Simulation summary

Compound & Symmetry & Case & Functional & Remark & Result \\
\hline
slab model of the orthorhombic Pca21 HfO$_2$ (001) surface (free-standing, 6 cation layers) & - & polar axis c, 1×2 cell, with 2 × (OH⁻ added on the positive face and H⁺ added on the negative face), doped with 1 Zr for Hf per 52 Å² cell, dopants in the middle layers & one-shot HSE06 on r2SCAN+rVV10 orbitals and geometries & not checked against measurements & solution energy (taking up monoclinic ZrO2 and giving off monoclinic HfO2) -0.018 eV per Zr \\
bromellite (BeO) & - & point defect Li$_{\mathrm{Be}}$ & r2SCAN with HSE06 band edges + a polaron self-interaction correction & such peaks were too low in GaN; this method missed its lab check on levels & vertical emission energy for radiative electron capture by the 0 state 6.37 eV \\
monoclinic HfO$_2$ & - & point defect Au$_{\mathrm{i}}$ & r2SCAN with HSE06 band edges & a lower state may be missing; the carriers may be the host's own & ZPL energy for hole capture by the -1 charge state 3.48 eV; structural relaxation energy after a defect of charge -1 captures a hole 1.02 eV; ⟨ħω⟩ (h⁺ capture, initial q = -1) 52 meV; S (Huang–Rhys, lower bound) for h⁺ capture at q = -1 19.6; classical barrier height E$_b$ for nonradiative h⁺ capture at q = -1 1.48 eV; full width at half maximum of the emission band at 300 K for hole capture at charge -1 0.62 eV \\
gas-phase ion-pair formation e⁻ + GaH3(SMe2) → GaH2(SMe2)⁺ + H⁻ + e⁻ & - & - & PBE0-D3(BJ)//ωB97X-D3(BJ) & not checked against measurements & 0 K thermochemical limit for the reaction 8.31 eV \\
SiI$_4$ on unpassivated, bare Ru(0001) & - & coverage 0.99 per nm², reacted: split into Si (on Ru) and 4 × I (on Ru), 4 I-Si bonds opened & rev-vdW-DF2 & the same calculation in r2SCAN+rVV10 missed its lab check & E$_{ads}$ for reactive adsorption from the gas phase (negative if exothermic) -8.15 eV \\
quartz (SiO$_2$) & P3$_2$21 & point defect Sc$_{\mathrm{Si}}$, charge 0, spin 1/2, about C1 symmetry, nucleus: Si with 4 O at 1.59 to 1.63 Å, 4.18 Å from the atom with the most spin & r2SCAN on HSE06 geometries & HSE06, which gave the structure, may spread the hole too far; the isotropic part lacks core polarization & ²⁹Si Fermi contact term 7.23 MHz; anisotropic HF interaction constant b for ²⁹Si (defined by A∥ = a + 2b) -0.50 MHz \\
bare a-InGaZnO$_4$ & - & surface Ga atom (bonded to 3 O, and to F of the adsorbate; 1.7 Å below the adsorbate-free surface's top heavy atom; one of 2 alike) beside reacted NF3 (split into NO (with O from the slab, on O), F (on In and Zn) and 2 × F (on Ga)), coverage = 0.86/nm2 & HSE06 ΔSCF on r2SCAN+rVV10 geometries & its lab check passed, but had no case like this; one small patch, and a learned potential made the glass; its calibration, in a metal, may not carry over; other products may be lower & Ga 2p3/2 XPS peak position on a binding-energy scale zeroed at the adsorbate-free surface's vacuum level and calibrated with one measured line 1123.01 eV \\
an extra Al atom in hydrogenated amorphous silicon carbonitride (SiCN:H) with 21% H & - & mean over cells' lowest sites & r2SCAN & not checked against measurements; the glass is a bond-switching model; the guest binds to a flaw of the glass in some cells & E(+1/+3) - E$_{VBM}$ 0.09 eV \\
Mo(110) surface with a 1/2 ML (2×1) oxygen overlayer in threefold sites & - & O atom (bonded to C, and to 2 Mo of the surface) of intact adsorbed CO2, coverage = 0.89/nm2 & r2SCAN on r2SCAN+rVV10 geometries & - & ground-state q$_{Bader}$(O) -1.12 e; net Bader charge of the core-ionized oxygen atom, core-hole charge included -0.74 e; Bader electron gain ΔN of the adsorbate in response to core ionization (overestimates the transferred charge) 0.74 \\
single Si adatom on bare C54-TiSi2(001) & - & - & transition-state theory on r2SCAN+rVV10 & this method missed its lab check on barriers; the thin slab distorts; the surface is metastable, as it has a lower form & adatom hop rate per path along the second-easiest diffusion direction at 25 °C 2.2e-09 s⁻¹; adatom hop rate per path along the second-easiest diffusion direction at 100 °C 4.4e-05 s⁻¹; adatom hop rate per path along the second-easiest diffusion direction at 250 °C 3.6 s⁻¹; adatom hop rate per path along the second-easiest diffusion direction at 400 °C 1900 s⁻¹ \\
reaction Rh(cyclo[CH2CHCHCHCHCH])(EtCp)* → Rh(EtCp)* + cyclo[CH2CHCHCHCHCH]* on Rh(211) & - & - & RPBE//rev-vdW-DF2 & a bond is so stretched that an adsorbate may be little more than its pieces & activation energy (E$_a$) relative to the adsorbed reactant state 0.20 eV \\
added Li atom in a-TiO$_2$ & - & E$_F$ at midgap & r2SCAN & not checked against measurements; a learned potential made the glass & stable charge state q 1 e \\
the aqueous cleavage of the Ga-O bond of Ga(OH)2(H2O)-OIn(OH)2(H2O) (a cluster model of an oxide of In, Ga, Zn or Sn, such as IGZO or ITO) by HF & - & 3 further explicit waters, etchant at 1 mol/L, a path on which the metal first binds the new group & ωB97M-V/C-PCM//B3LYP-D4 & this method missed its lab check; the change with temperature is unreliable; the metal has fewer neighbors than in many solids, so may react far more easily than its film; the metal may hold too few waters; ωB97M-V's barriers on metals are below measured ones; forms with a further bridge, which can be much lower, were left out & log10 of the Eyring rate constant per bond (s⁻¹) at 80 °C and 1 M etchant 8.3 \\
aqueous acid attack by H$_3$O⁺ on cluster-modeled SiCN (Si(NH$_2$)$_3$-CH$_2$SiH$_3$) with hydrolytic Si-C bond rupture & - & associative attack at 1 molar etchant, with 3 more water molecules included explicitly & LC-ωPBE-D3(BJ)/SMD//B3LYP-D4 & this method missed its lab check & G(reactant complex) − G(separated reactants) at 25 °C -30.2 kJ/mol; G$_{rel}$ of the 1st TS (Si–O formation with 2-fold H transfer, 25 °C, separated reactants as reference) 20.6 kJ/mol; Gibbs energy change from the separated reactants to the first intermediate (adduct) at 25 °C -87.2 kJ/mol; ΔG‡ of TS2 measured from the separated reactants at 25 °C (Si–O formation with 2 H transfers) -10.4 kJ/mol; Gibbs energy ΔG of the 2nd intermediate (addition complex) relative to the infinitely separated reactants at 25 °C -92.4 kJ/mol; Gibbs energy of the third transition state relative to the separated reactants (Si-C breaks and H transfer, 25 °C) 54.4 kJ/mol \\
amorphous 5:1:3 indium-gallium-zinc oxide & - & O atom (bonded to 1 In, 1 Ga and 2 Zn; 3.92 Å from the defect) at an O vacancy (charge +2; the missing O was bonded to 2 In and 1 Zn; nearest metals Zn at 2.0 Å, In at 2.4 Å, In at 2.5 Å, In at 3.4 Å and In at 3.5 Å) & HSE06 on r2SCAN geometries & such values missed their lab check; a learned potential made the glass; the sign means little, as η is near 1 & ¹⁷O QCC (C_Q) -3.08 MHz \\
(In, Ta) co-doped anatase TiO$_2$ (1 In_Ti + 1 Ta_Ti in 8 f.u.) & - & lowest-energy configuration in the search, zero-stress geometry, symmetry P$\bar{4}$2m & HSE06 on r2SCAN+rVV10 geometries & not checked against measurements; its symmetry isn't settled & calculated electronic band gap 3.60 eV \\
Hf(OtBu)4 adsorbed on bare TiN(100) & - & molecular adsorbate, areal density 0.56 nm⁻² & r2SCAN+rVV10 & - & E$_{def}$(surface) 0.93 eV; adsorbate strain energy (distortion/interaction analysis) 4.03 eV; ΔE$_{int}$ of the deformed adsorbate and slab -8.64 eV; E$_c$^nl contribution to E$_{ads}$ -1.87 eV \\
amorphous-phase Ga$_2$O$_3$ & - & O atom (bonded to 3 Ga; 3.04 Å from the defect) at an O vacancy holding two H (charge +2; as one H on metal and a hydroxyl; the missing O was bonded to 3 Ga; nearest metals Ga at 1.8 Å, Ga at 1.8 Å, Ga at 2.6 Å, Ga at 3.1 Å and Ga at 3.5 Å) & LAK on r2SCAN geometries & such values missed their lab check; a learned potential made the glass & ¹⁷O QCC (C_Q) 5.86 MHz \\
reaction Cu(hfac)(vtms)* → Cu(CF3C(O)CC(CF3)O)(vtms)* + H* on Al-terminated θ-CuAl2(001) & - & hfac: hexafluoroacetylacetonate, vtms: vinyltrimethylsilane, SiC5H12 & rev-vdW-DF2 & this method missed its lab check; it probably has a faster way to split & activation energy (E$_a$) relative to the adsorbed reactant state 1.68 eV; E$_{TS}$ − E(gas-phase reactant) -1.67 eV \\
fcc Rh(110) capped with a thin melt-quenched Rh$_2$O$_3$ layer & - & film areal density 45×10¹⁴ cm⁻², averaged over 2 structural models, A = 123 Å² & LAK + Boltzmann transport & the same calculation in r2SCAN missed its lab check; a learned potential made the layer & diffuse scattering fraction 1 - p (0 for specular scattering) 0.917; resistivity increase due to surface scattering times film thickness, per surface, for thick films, averaged over the direction of current flow 5.45 μΩ cm nm; resistivity increase due to surface scattering times film thickness, per surface, for thick films carrying current along [1$\bar{1}$0] 4.24 μΩ cm nm; resistivity increase due to surface scattering times film thickness, per surface, for thick films carrying current along [001] 6.67 μΩ cm nm \\
diamond cubic Si & - & point defect Ir$_{\mathrm{i}}$, total spin moment of 1 μB in the 0 charge state and 0 μB in the -1 charge state & HISS + one-dimensional multiphonon theory with HSE06 coupling & from an extrapolated curve; other routes probably dominate; such values missed their lab check badly, and real capture can be far faster & σ$_p$ (direct multiphonon, 300 K, q = -1) 1.6e-21 cm² \\
SiH$_3$N(CH$_3$)$_2$ adspecies on the Si termination of NbSi$_2$(10$\bar{1}$2) & - & - & optB88-vdW//rev-vdW-DF2 & the same calculation in rev-vdW-DF2 missed its lab check on binding energies; some starts fell apart, so it may be short-lived & adsorption Gibbs free energy ΔG$_{ads}$(T, p) at T = 200 °C and p = 10 Pa, harmonic approximation -0.07 eV; adsorption Gibbs free energy ΔG$_{ads}$(T, p) at T = 300 °C and p = 10 Pa, harmonic approximation 0.23 eV; adsorption Gibbs free energy ΔG$_{ads}$(T, p) at T = 400 °C and p = 10 Pa, harmonic approximation 0.53 eV \\
gaseous Sn(O)H & - & name: hydridooxotin & PBE0-D3(BJ)//ωB97X-D3(BJ) & not checked against measurements & vertical ionization energy 9.52 eV; adiabatic ionization energy (rearranged cation) 4.82 eV; electron affinity at the fixed neutral geometry 2.05 eV; adiabatic electron affinity 2.18 eV; anion VDE 2.22 eV \\
the gas-phase dissociation GaBr2⁺ → GaBr⁺ + Br & - & - & ωB97M-V//ωB97X-D3(BJ) & not checked against measurements & ΔE$_{diss}$(0 K) 3.20 eV \\